{"formula": "GeSi5", "sg": "C2/m", "case": "under uniaxial strain of -1% in the [010] direction", "xc": "GGA-PBEsol", "V/N [Å³ per atom]": 20.4}
{"formula": "Hf4AlGeC2", "sg": "P-6m2", "xc": "PET-OMat-S (machine-learned potential)", "remark": "without LO-TO splitting", "highest Γ-point phonon frequency [cm^-1]": 585}
{"formula": "AlN", "sg": "P63/mmc", "case": "under uniaxial strain of +0.75% in the [11-20] direction", "expt.": "unstrained AlN (wurtzite, P63mc): band gap 6.2 eV (298 K)", "xc": "GGA-PBEsol", "calculated energy gap [eV]": 4.68}
{"formula": "Na4AgCl5", "sg": "Immm", "case": "-1.5% uniaxial strain along [010]", "xc": "GLLB-SC", "remark": "doubtful", "directional harmonic mean hole mass ⟨1/mh*⟩⁻¹ [m₀]": 1.618}
{"formula": "AgBr", "sg": "Cmcm", "expt.": "AgBr (Fm-3m): hole mass 0.79 m_e (single crystal, polaron mass; one of two values from band anisotropy, cyclotron resonance)", "xc": "GLLB-SC", "directional harmonic mean hole mass ⟨1/mh*⟩⁻¹ [m₀]": 0.794}
{"formula": "Mg3Zn4S3Se4", "sg": "Imm2", "case": "(001) biaxial strain, ε = -3%", "xc": "GGA-PBEsol", "directional harmonic mean hole mass ⟨1/mh*⟩⁻¹ [m₀]": 0.437, "elastic strain energy [meV atom⁻¹]": 9.290, "mean biaxial stress (tension positive) [GPa]": -2.215}
{"formula": "GaAlAsSb", "sg": "P3m1", "xc": "GGA-PBEsol", "formation energy from the elements [eV atom⁻¹]": -0.23}
{"formula": "WHfTe4", "case": "sheet, on the lattice of WMoTe4", "xc": "GGA-PBE", "mean NN distance [Å]": 2.778, "height difference Δz between the highest and lowest atoms [Å]": 4.043, "⟨dNN⟩ (Hf site, 6-fold coordination) [Å]": 2.861}